| formula | symmetry | system | theory | remark | result |
|---|---|---|---|---|---|
| TaNbC | No. 2 | - | PBEsol+DMFT | - | max. long-lived d moment (PM state) 0.063 μB; max. d-shell μ_inst 1.679 μB; mass enhancement factor 1.043 |
| Ga3Al3N2Sb4 | No. 156 | - | r2SCAN | - | formation enthalpy 0.09 eV atom⁻¹ |
| AlHfPtPd | F-43m | - | SevenNet-l3i5 (machine-learned potential) | - | formation enthalpy -0.98 eV atom⁻¹ |
| VMn2 | No. 12 | - | r2SCAN | doubtful | formation enthalpy -0.09 eV atom⁻¹ |
| ScSnN | No. 187 | - | TPSS | - | N(E) within ~0.2 eV of E_F 0.279 states/eV per atom |
| Sn2Ge9Si | No. 156 | - | PBEsol | - | formation enthalpy 0.05 eV atom⁻¹ |
| CoAsO4 | No. 12 | at 6 gigapascals | MACE-MPA-0+D3(BJ) (machine-learned potential) | - | volume per atom 10.0 Å^3/atom |
| BaSr3Cl4I4 | No. 107 | fixed BaSr3Cl4Br4 cell | SG4 | - | ⟨ε_∞⟩ 3.863; polarization-averaged long-wavelength refractive index 1.966; extraordinary minus ordinary refractive index -0.077 |